Simulation summary

According to learned potential, on a structure that it relaxed and DFT didn't, the (001) surface of Ti3Cu4 [I4/mmm] (slab: large) has a ΔE_F* (MLFF energy and relaxation, not DFT-relaxed) of -1.109 eV.
At the learned potential, on a structure that it relaxed and DFT didn't level, the (010) face of Ni6CoFe3 [P21/m] (slab: large) shows a ΔE_F* (MLFF energy and relaxation, not DFT-relaxed) of -0.709 eV.
According to learned potential, on a structure that it relaxed and DFT didn't, the (210) surface of ZrMnGe [Pnma] (slab: large) has a ΔE_F* (MLFF energy and relaxation, not DFT-relaxed) of -1.909 eV.
At the learned potential, on a structure that it relaxed and DFT didn't level, the (112) face of Fe3B4 [Immm] (slab: large) shows a ΔE_F* (MLFF energy and relaxation, not DFT-relaxed) of -0.848 eV.
At the learned potential, on a structure that it relaxed and DFT didn't level, the (114) face of Cu3Pt4Mn [I4/mmm] (slab: large) shows a ΔE_F* (MLFF energy and relaxation, not DFT-relaxed) of -0.03 eV, an adsorption energy of H2O predicted by a machine-learned interatomic potential on its own optimized structure, with no DFT optimization of -0.59 eV and a F adsorption energy minus H2O adsorption energy from a machine-learned potential (geometry optimised with that potential, not DFT) of 0.56 eV.
At the learned potential, on a structure that it relaxed and DFT didn't level, the (210) face of CoMnAs [Pnma] (slab: large) shows a ΔE_F* (MLFF energy and relaxation, not DFT-relaxed) of -0.651 eV.